crystal	space group	functional	result
Sr3Sc4O9	R-3	EV93	hole effective mass mh* harmonically averaged over directions 1.234 m_e
HfMoN	P4/nmm, no. 129	r²SCAN	DOS within ~0.2 eV of EF 0.358 states/eV per atom; Drude plasma energy ħω_p averaged over directions 4.994 eV; ab-plane unscreened plasma frequency 5.244 eV; c-axis Drude plasma frequency 4.452 eV; directionally averaged resistivity–mean free path product 12.80 10⁻¹⁶ Ω m²; product of resistivity and electron mean free path in the ab plane 11.92 10⁻¹⁶ Ω m²
Ni2Ga2Si	C2/m, no. 12	SevenNet-0 (machine-learned potential)	largest normal-mode wavenumber at the simulation cell's Brillouin-zone center 357.4 cm⁻¹
Zn2Ge2P3Sb	C2	PET-OMAD-S (machine-learned potential)	Hill shear modulus 39.16 GPa; isotropic Young's modulus in the Voigt–Reuss–Hill (VRH) scheme 99.16 GPa; Poisson's ratio (Voigt–Reuss–Hill average) 0.266; vL (polycrystal) 5.092 km/s; S-wave velocity of the polycrystalline material 2.875 km/s; Debye temperature from elastic wave velocities 342.4 K